First-principles data

the intermediate in the aqueous cleavage of the Si-Br bond of Si(SiH3)3-Br (a cluster model of silicon after a halogen's etch) by acid hydrolysis with H3O⁺ (3 further explicit waters, etchant at 1 mol/L, associative path; at this point: adduct) was studied in B3LYP-D4/C-PCM, where its Si-Br distance (bond to the leaving group) equals 2.715 Å, its Si-O distance (new bond) equals 1.952 Å and its angle between the new bond and the bond to the leaving group equals 178 degrees.
Within ωB97X-V, the activated complex in the gas-phase reaction between MoO2Br2 and Si(CH3)(OSiH3)3 yielding MoO2(CH3)Br and SiBr(OSiH3)3 (singlet path; second reactant: a molecular model of a methyl; surface modeled: a low-k organosilicate) (remark: another of the model's groups binds in the highest saddle, which may lie too low) is found to have a Si-Br distance (forming bond) of 2.46 Å and a Si-Br Mayer bond order (forming bond) of 0.70.
Within ωB97X-D3(BJ), the exit-channel complex of the gas-phase WBr5 + Si2H6 → WHBr4 + SiH3SiH2Br ligand exchange (S = 1/2) is found to have a Si-Br distance (bond that the reaction forms) of 2.27 Å and a Si-Br Mayer bond order (bond that the reaction forms) of 0.98.
Within ωB97X-D3(BJ), the transition state of the gas-phase reaction MoO2Br2 + cyclo[OSiH2OSiH2OSiH2] → MoO2(OSiH2OSiH2OSiH2Br)Br (singlet path; second reactant: a molecular model of a siloxane ring of three Si; surface modeled: silica) is found to have a Si-Br distance (forming bond) of 2.42 Å and a Si-Br Mayer bond order (forming bond) of 0.70.
the intermediate in the aqueous cleavage of the Si-Br bond of Si(SiH3)3-Br (a cluster model of silicon after a halogen's etch) by water (helped by NH4⁺) (3 further explicit waters, etchant at 1 mol/L, associative path; at this point: adduct) was studied in B3LYP-D4/C-PCM, where its Si-Br distance (bond to the leaving group) equals 2.807 Å, its Si-O distance (new bond) equals 1.887 Å and its angle between the new bond and the bond to the leaving group equals 178 degrees.
Within ωB97X-D3(BJ), gaseous SiBrI3⁻ (doublet, anion of: bromotriiodosilane) is found to have a Si-Br distance of 2.273 Å, a shortest Si-I distance (center to ligand) of 2.493 Å, a longest Si-I distance (center to ligand) of 2.638 Å, a smallest Br-Si-I angle of 100 degrees, a largest Br-Si-I angle of 103 degrees and a smallest I-Si-I angle of 102 degrees.
the transition state in the aqueous cleavage of the Si-Br bond of SiH(SiH3)2-Br (a cluster model of silicon after a halogen's etch) by HF (3 further explicit waters, etchant at 1 mol/L, direct path with no adduct; at this point: Si-F forms, Si-Br breaks and 2 H transfers) was studied in B3LYP-D4/C-PCM, where its Si-Br distance (bond to the leaving group) equals 2.403 Å, its magnitude of the imaginary frequency equals 165 cm-1, its Si-F distance (forming bond) equals 2.351 Å and its angle between the forming bond and the bond to the leaving group equals 176 degrees.
the product complex of the gas-phase ligand exchange SiBr4 + Al(CH3)3 → SiBr3CH3 + Al(CH3)2Br (singlet) was studied in ωB97X-D3(BJ), where its Si-Br distance (bond that the reaction breaks) equals 3.96 Å, its Si-Br Mayer bond order (bond that the reaction breaks) equals 0.02, its Al-C distance (bond that the reaction breaks) equals 4.01 Å, its Al-C Mayer bond order (bond that the reaction breaks) equals 0.00, its Si-C distance (bond that the reaction forms) equals 1.83 Å and its Si-C Mayer bond order (bond that the reaction forms) equals 1.22.
the vapor-phase conversion of SiBr4 and Al(CH3)2Cl into SiBr3Cl and Al(CH3)2Br by exchange of ligands was studied in ωB97X-D3(BJ), where its Si-Br distance (reacting bond in the first reactant) equals 2.18 Å, its Si-Br Mayer bond order (reacting bond in the first reactant) equals 1.26, its Hirshfeld charge on the Si in the first reactant equals 0.25 e, its Al-Cl distance (reacting bond in the second reactant) equals 2.11 Å, its Al-Cl Mayer bond order (reacting bond in the second reactant) equals 1.14 and its Hirshfeld charge on the Al in the second reactant equals 0.58 e.
Within B3LYP-D4/C-PCM, the intermediate in the aqueous cleavage of the Si-Br bond of SiH2(SiH3)-Br (a cluster model of silicon after a halogen's etch) by water (3 further explicit waters, in pure water, associative path; at this point: adduct) is found to have a Si-Br distance (bond to the leaving group) of 2.741 Å, a Si-O distance (new bond) of 1.858 Å and an angle between the new bond and the bond to the leaving group of 176 degrees.
the TS for the gas-phase reaction of MoO2Br2 with cyclo[CH2SiH2CH2SiH2] to give MoO2(CH2SiH2CH2SiH2Br)Br (singlet path; second reactant: a molecular model of a carbosilane ring of two Si; surface modeled: a low-k organosilicate) was studied in ωB97X-D3(BJ), where its Si-Br distance (forming bond) equals 2.75 Å and its Si-Br Mayer bond order (forming bond) equals 0.40.
Within PBE0-D3(BJ), gaseous SiBr2 is found to have a Si-Br distance of 2.25 Å.
Within ωB97X-D3(BJ), the initial complex formed between SiBr4 and N2H4 in the gas phase before protolytic cleavage to SiBr3NHNH2 and HBr (in the singlet electronic state) is found to have a Si-Br distance (bond that the reaction breaks) of 2.25 Å, a Si-Br Mayer bond order (bond that the reaction breaks) of 1.10, a H-N distance (bond that the reaction breaks) of 1.02 Å, a H-N Mayer bond order (bond that the reaction breaks) of 0.97, a Si-N distance (bond that the reaction forms) of 2.04 Å and a Si-N Mayer bond order (bond that the reaction forms) of 0.72.
Within ωB97X-D3(BJ), the prereaction complex for MoO2Br2(g) + Si(CH3)(OSiH3)3(g) → MoO2(CH3)Br(g) + SiBr(OSiH3)3(g) (singlet; second reactant: a molecular model of a methyl; surface modeled: a low-k organosilicate) is found to have a Si-Br distance (bond that the reaction forms) of 4.23 Å and a Si-Br Mayer bond order (bond that the reaction forms) of 0.00.
the homogeneous gas reaction SiBr4 + SiCl2 → SiBr3SiBrCl2 (bond insertion) was studied in ωB97X-D3(BJ), where its Si-Br distance (broken bond, in the product) equals 3.65 Å, its Si-Br Mayer bond order (broken bond, in the product) equals 0.03, its Si-Si distance (new bond in the product) equals 2.30 Å, its Si-Si Mayer bond order (new bond in the product) equals 0.91, its Si-Br distance (new bond in the product) equals 2.19 Å and its Si-Br Mayer bond order (new bond in the product) equals 1.23.
Within ωB97X-D3(BJ), the activated complex through which TiBr4 and SiH2Cl2 exchange ligands in the gas phase to form TiBr3Cl and SiH2BrCl (singlet PES) is found to have a Si-Br distance (forming bond) of 2.53 Å and a Si-Br Mayer bond order (forming bond) of 0.61.
Within ωB97X-D3(BJ), the reactant-complex minimum on the gas-phase potential energy surface for MoO2Br2 + cyclo[NHSiH2NHSiH2] → MoO2(NHSiH2NHSiH2Br)Br (singlet; second reactant: a molecular model of a silazane ring of two Si; surface modeled: silicon nitride) is found to have a Si-Br distance (bond that the reaction forms) of 3.36 Å and a Si-Br Mayer bond order (bond that the reaction forms) of 0.05.
Within ωB97X-D3(BJ), the activated complex through which MoO2Br2 and SiH2Cl2 exchange ligands in the gas phase to form MoH(O)2Br and SiHBrCl2 (singlet PES) is found to have a Si-Br distance (forming bond) of 2.50 Å and a Si-Br Mayer bond order (forming bond) of 0.62.
Within ωB97X-D3(BJ), the formation of SiBr3 and CH3Br from SiBr4 and CH3 via gas-phase abstraction is found to have a Si-Br distance (reacting bond in the first reactant) of 2.18 Å, a Si-Br Mayer bond order (reacting bond in the first reactant) of 1.26 and a Hirshfeld charge on the Si in the first reactant of 0.25 e.
the activated complex through which TaBr5 and SiH2Cl2 exchange ligands in the gas phase to form TaHBr4 and SiHBrCl2 (singlet PES) was studied in ωB97X-D3(BJ), where its Si-Br distance (forming bond) equals 2.41 Å and its Si-Br Mayer bond order (forming bond) equals 0.77.
the activated complex through which TiBr4 and Si2H6 exchange ligands in the gas phase to form TiHBr3 and SiH3SiH2Br (singlet PES) was studied in ωB97X-D3(BJ), where its Si-Br distance (forming bond) equals 2.50 Å and its Si-Br Mayer bond order (forming bond) equals 0.61.
Within ωB97X-D3(BJ), the activated complex in the gas-phase protolytic reaction between SiBr4 and HI that yields SiBr3I and HBr (singlet PES) is found to have a Si-Br distance (breaking bond) of 2.50 Å, a Si-Br Mayer bond order (breaking bond) of 0.74, a H-I distance (breaking bond) of 1.72 Å, a H-I Mayer bond order (breaking bond) of 0.71, a Si-I distance (forming bond) of 2.61 Å and a Si-I Mayer bond order (forming bond) of 0.78.
the vapor-phase conversion of SiBr4 and BH3 into SiHBr3 and BH2Br by exchange of ligands was studied in ωB97X-D3(BJ), where its Si-Br distance (reacting bond in the first reactant) equals 2.18 Å, its Si-Br Mayer bond order (reacting bond in the first reactant) equals 1.26, its Hirshfeld charge on the Si in the first reactant equals 0.25 e, its B-H distance (reacting bond in the second reactant) equals 1.20 Å, its B-H Mayer bond order (reacting bond in the second reactant) equals 0.98 and its Hirshfeld charge on the B in the second reactant equals 0.18 e.
Within PBE0-D3(BJ), gaseous SiBr(NMe2)3 is found to have a Si-Br distance (centre to ligand) of 2.273 Å, a Si-N distance (centre to ligand) of 1.701 Å, an intrinsic atomic orbital charge on the central Si of 1.36 e and a Bader charge on the central Si of 3.06 e.